{"compound": "slab of Pca2_1 Hf0.5Zr0.5O2(111) in contact on both sides with the (111) surface of short-circuited iridium electrodes", "system": "6 cation planes thick, ordered alloy, fcc Ir strained to fit the film, abrupt single-domain model, polarization counted from cubic fluorite, with 1/2 F added for each outermost cation at its top interface, polarized toward the top interface", "method": "LDA on r2SCAN+rVV10 geometries", "remark": "not checked against measurements; includes any change in the interface's reconstruction", "energy change from the stoichiometric interface (relative to F2 at 0 K, uncorrected) [eV per F added]": -3.40}